## monoclinic VK2SbSe2S3 (space group P2_1/m)
r²SCAN+rVV10 results
mass per unit volume: 3.25 g/cm^3
energy above the convex hull of competing phases: 38 meV/atom
cohesive energy per atom: 3.67 eV per atom

## monoclinic Nd11As12Se11 (space group Pm)
DFT (r2SCAN) results
mass per unit volume: 6.73 g/cm^3
energy above the convex hull of competing phases: 30 meV/atom
density of states at the Fermi level: 0.06 per eV per atom

## cubic calcium gallium oxide (Ca3GaO) (space group Pm-3m)
DFT (PBEsol) results
mass per unit volume: 3.22 g/cm^3
energy above the convex hull of competing phases: 14 meV/atom
density of states at the Fermi level: 0.81 per eV per atom

## tetragonal strontium copper oxide (SrCu2O2) (space group I4_1/amd)
DFT (r2SCAN) results
mass per unit volume: 5.61 g/cm^3
energy above the convex hull of competing phases: 29 meV/atom
cohesive energy per atom: 4.58 eV per atom
expt.: density 5.54 g/cm³ (single crystal, X-ray density, X-ray diffraction)

## Sn3Ta2NbS6 (space group P63)
r²SCAN+rVV10 results
mass per unit volume: 6.76 g/cm^3
energy above the convex hull of competing phases: 25 meV/atom
cohesive energy per atom: 5.32 eV per atom
density of states at the Fermi level: 0.29 per eV per atom

## rhombohedral intermetallic Ba3Ag4 (space group R-3)
r²SCAN+rVV10 results
mass per unit volume: 6.35 g/cm^3
energy above the convex hull of competing phases: 70 meV/atom
cohesive energy per atom: 2.94 eV per atom
density of states at the Fermi level: 0.64 per eV per atom

## PbSnNb2S4 (space group R-3m)
r²SCAN+rVV10 results
mass per unit volume: 6.40 g/cm^3
energy above the convex hull of competing phases: 29 meV/atom
cohesive energy per atom: 5.06 eV per atom
density of states at the Fermi level: 0.23 per eV per atom

## monoclinic Al3MgLaC2N2 (space group C2/m)
DFT (r2SCAN) results
mass per unit volume: 4.33 g/cm^3
energy above the convex hull of competing phases: 65 meV/atom
cohesive energy per atom: 5.40 eV per atom

## HgW2S4 (space group P-3m1)
DFT (r2SCAN) results
mass per unit volume: 8.16 g/cm^3
energy above the convex hull of competing phases: 14 meV/atom
cohesive energy per atom: 4.79 eV per atom

## CsOs12Si10As2 (space group P4/mmm)
DFT (r2SCAN) results
mass per unit volume: 12.49 g/cm^3
energy above the convex hull of competing phases: 72 meV/atom
cohesive energy per atom: 6.32 eV per atom
density of states at the Fermi level: 0.33 per eV per atom

## rhombohedral GaHgSbTe (space group R3m)
r²SCAN+rVV10 results
mass per unit volume: 6.88 g/cm^3
energy above the convex hull of competing phases: 29 meV/atom
cohesive energy per atom: 2.45 eV per atom

## rhombohedral calcium mercury iodide (Ca6HgI12) (space group R-3)
DFT (r2SCAN) results
mass per unit volume: 3.93 g/cm^3
energy above the convex hull of competing phases: 41 meV/atom
cohesive energy per atom: 3.20 eV per atom